DFT results

We ran r²SCAN on Zn15Au2Ca2 (R-3m) and found that its bulk modulus B0 is 84 GPa. We ran r²SCAN+rVV10 on Bi5Se5S2 (C2/m) and found that its bulk modulus B0 is 40 GPa. When Rh2Hf2La (I4/mmm) is calculated with r²SCAN, the bulk modulus B0 is 114 GPa. We ran r²SCAN+U+rVV10 on MnCsBr3 (P63/mmc) and found that its bulk modulus B0 is 19 GPa. When TaTi2Sc3N6 (C2/m) is calculated with r²SCAN, the bulk modulus B0 is 262 GPa. When Ta4CoAl (P4/mcc) is calculated with r²SCAN, the bulk modulus B0 is 202 GPa. We ran r²SCAN on AuRhLaSi2 (I-4m2) and found that its bulk modulus B0 is 130 GPa. When AlPd3Sr2Si4 (P-4m2) is calculated with r²SCAN, the bulk modulus B0 is 99 GPa. We ran r²SCAN on Rh4CaSi3 (P4/mmm) and found that its bulk modulus B0 is 152 GPa. When Mn2RuSn (I-4m2) is calculated with r²SCAN, the bulk modulus B0 is 135 GPa. When Ti5Mn4 (P-3m1) is calculated with r²SCAN, the bulk modulus B0 is 79 GPa. When AuPt6Mn (P4/mmm) is calculated with r²SCAN, the bulk modulus B0 is 231 GPa. When RhNi6Co2 (C2/m) is calculated with r²SCAN, the bulk modulus B0 is 221 GPa. When CuBi3S5 (C2/m) is calculated with r²SCAN, the bulk modulus B0 is 40 GPa. We ran r²SCAN on AuSc2Y (Immm) and found that its bulk modulus B0 is 67 GPa. We ran r²SCAN+rVV10 on Nb3TeBr4Cl3 (P3m1) and found that its bulk modulus B0 is 25 GPa. We ran r²SCAN on Cd4GeS6 (Cc) and found that its bulk modulus B0 is 40 GPa. We ran r²SCAN on Ta2Nb3B6 (Cmmm) and found that its bulk modulus B0 is 291 GPa. When Zn4P6S18 (C2/m) is calculated with r²SCAN+rVV10, the bulk modulus B0 is 19 GPa. When ZnRh4Zr2Mg (R-3m) is calculated with r²SCAN, the bulk modulus B0 is 175 GPa. When IrNiTe4 (P2/m) is calculated with r²SCAN+rVV10, the bulk modulus B0 is 58 GPa. We ran r²SCAN on Pd2Zr2Mg (P4/mbm) and found that its bulk modulus B0 is 123 GPa. When La3Ni8Sn (R3m) is calculated with r²SCAN, the bulk modulus B0 is 114 GPa. We ran r²SCAN on Al2ZnPd3 (P4/mmm) and found that its bulk modulus B0 is 165 GPa. When Ga3RuSc3Ge2 (P-62m) is calculated with r²SCAN, the bulk modulus B0 is 109 GPa. When MgMn3Pd4 (Fmmm) is calculated with r²SCAN, the bulk modulus B0 is 131 GPa. When C8H6Cl3NO (Pc) is calculated with r²SCAN+rVV10, the bulk modulus B0 is 14 GPa. We ran r²SCAN+rVV10 on BaGe2S5 (Fd-3m) and found that its bulk modulus B0 is 34 GPa. When C32H26Mn2N4O10 (P-1) is calculated with r²SCAN+rVV10, the bulk modulus B0 is 20 GPa. When Al4ZnNi2Zr (I4/mmm) is calculated with r²SCAN, the bulk modulus B0 is 130 GPa. We ran r²SCAN on Rh3GeB (P4/mbm) and found that its bulk modulus B0 is 227 GPa. We ran r²SCAN on Mg2Ba2B2TeO10 (Cmce) and found that its bulk modulus B0 is 111 GPa.